First-principles data

When Ni3Ag3Sn2 (Pm, no. 6) (-1.6% [100] uniaxial strain) is calculated with PET-OMat-S (machine-learned potential), the mean atomic volume is 16.1 A^3/atom.
We ran r²SCAN on Al7PAs6 (R3) and found that its effective mass of electrons is 0.32 m_e.